Computed values

Formula & Symmetry & Case & Method & Remark & Result \\
\hline
CdMgSSe & P4/mmm & (1 1 0) surface plane, 10.9-Å-thick slab & HSE06 & - & surface formation energy 0.22 J m-2 \\
Sc2ZrPd3 & P4/mmm & (110) surface, 6.8 Å film & r²SCAN & - & D(E) averaged from about 0.2 eV below to about 0.2 eV above E$_F$ 0.696 states/eV per atom \\
Ti$_2$FeSi$_2$ & C2/m & (0 1 0) surface plane, 7.5-Å-thick slab & PBEsol & - & surface formation energy 2.72 J m-2 \\
Ga$_3$AgBa & I4mm & (1 0 0) surface plane, 9.0-Å-thick slab & LDA & doubtful & D(E) averaged from about 0.2 eV below to about 0.2 eV above E$_F$ 0.645 states/eV per atom \\
2H-NbS$_2$ & - & In-on-Nb substitution (In$_{Nb}$), 1 out of 8 & r2SCAN+D3(BJ) & - & D(E) averaged from about 0.4 eV below to about 0.4 eV above E$_F$ 0.516 states/eV per atom \\
CrNa$_2$KO$_4$ & I-42m & (1 0 0) surface plane, 8.6-Å-thick slab & r²SCAN & - & ionization energy 3.89 eV \\
Sc2PtSn & P21/m & neutral Pt-on-Sn antisite, 32-atom cell & r²SCAN & - & D(E) averaged from about 0.4 eV below to about 0.4 eV above E$_F$ 0.423 states/eV per atom \\
Ni$_6$Y$_2$B & Fm-3m & (1 1 1) surface plane, 8.9-Å-thick slab & WC & doubtful: it includes the strain energy of another functional's geometry & surface formation energy 1.48 J m-2 \\
BaMoO3 & P63/mmc & - & r2SCAN+SOC & - & D(E) averaged from about 0.4 eV below to about 0.4 eV above E$_F$ 0.367 states/eV per atom \\
La$_4$SbSe$_3$ & I4/mmm & Pb-on-Sb substitution (Pb$_{Sb}$), 1 out of 5 & PBEsol & - & D(E) averaged from about 0.4 eV below to about 0.4 eV above E$_F$ 0.550 states/eV per atom \\
TaNi4P2 & P42/mnm & (001) surface, 3.5 Å film & PBEsol & - & D(E) averaged from about 0.2 eV below to about 0.2 eV above E$_F$ 0.839 states/eV per atom \\
Cu$_8$Au$_2$Si & C2/m & (1 0 0) surface plane, 19.0-Å-thick slab & HSE06 & - & calculated bandgap energy 0.00 eV \\